crystal  symmetry  system  functional  remark  result  expt.
AlIn₃Ga₄O₁₂  P3̄m1  -  PBE  -  formation energy -1.83 eV/atom  -
PbI₂  P6₃mc  sheet, 1 layer  PBE+D3(BJ)  -  mean distance to the nearest neighbour 3.245 Å; height between the outermost atoms 3.812 Å; lattice constant a 4.549 Å  -
Zn₄SSeTe₂  P3m1  -  PBE+D3(BJ)  -  theoretical widest gap near the Fermi level 0.396 eV; theoretical gap between filled and empty levels 0.396 eV  -
FeI₂  -  Ga-for-Fe substitution in a sheet, under +0.5% of biaxial strain in its plane, 8.33% Ga  PBE  not the ground state  density of states within about 0.4 eV of the Fermi level 0.866 states/eV per atom; spin polarisation near the Fermi level -90.04 %; net spin moment of the cell 43 μB; largest spin moment on one atom 3.380 μB  -
Ca2Pb3Sn3  P-4m2  -  PBEsol  doubtful  density of states within about 0.4 eV of the Fermi level 0.474 states/eV per atom  -
Mg2AlIn  P2/m  Zn substituting for Al, 1 in 8  r2SCAN+rVV10  -  substitution energy -0.05 eV  -
TaSiC₂  R3m  As-for-C substitution (next to 3 Si and 1 Ta), 1 in 14  PBEsol  -  lattice constant a 3.226 Å; lattice constant c 16.84 Å; mean distance from the doped site to its 4 nearest neighbours 2.374 Å; change in volume per atom 3.947 %  -
InAl₃O₆  R3  neutral Al vacancy defect (site 1 of 3), 40-atom cell, from the pure elements  WC  doubtful: it includes the strain energy of another functional's geometry  formation energy 11.85 eV  -
LaIrGe₃  I4mm  In-for-Ge substitution (5-fold site), 1 in 15  PET-OMAD-S (machine-learned potential)  -  substitution energy 0.73 eV  -
stishovite (SiO₂)  P4₂/mnm  P-for-O substitution, 1 in 16  PBE  -  net spin moment of the cell 1 μB; largest spin moment on one atom 0.344 μB  -
dyscrasite (Ag₃Sb)  Pmm2  Zn-for-Ag substitution (site 3 of 3), 16.7% Zn  PBE+D3(BJ)  -  density of states within about 0.4 eV of the Fermi level 0.328 states/eV per atom  -
VTaC₂  I4₁/amd  Mn-for-Ta substitution, 1 in 8  PBEsol  -  substitution energy 2.10 eV  -
Hf₂TiIrSi₄  Pm  Zr-for-Hf substitution (site 1 of 2), 12.5% Zr  PBEsol  -  density of states within about 0.4 eV of the Fermi level 0.468 states/eV per atom  -
D022 NbAl₃  -  (100) slab, 5.8 Å film  rVV10+SOC  -  work function 4.52 eV  -
TaNbW₂Se₈  Pmm2  -  GFN1-xTB (tight binding)  -  volume 18.4 Å³/atom  -
CsCl-type BeCo  -  -  PBEsol  -  lattice constant a 2.565 Å; density 6.683 g/cm³; mean distance to the nearest neighbour 2.222 Å; mean distance from Be to its 8 nearest neighbours 2.222 Å  a = 2.611 Å (CsCl type (B2)), density = 6.307 g/cm³ (X-ray density)